## CaY2Se4 in P2/m
r²SCAN+rVV10 results
C44: 29.7 GPa
C55: 35.4 GPa
C66: 35.5 GPa
C15: -14.1 GPa
C25: 7.5 GPa
C35: -3.5 GPa

## ZrPd9Sn2 in P4/mmm
r2SCAN results
C11: 244 GPa
C12: 137 GPa
C13: 136 GPa
C33: 240 GPa
C44: 83.2 GPa
C66: 85.8 GPa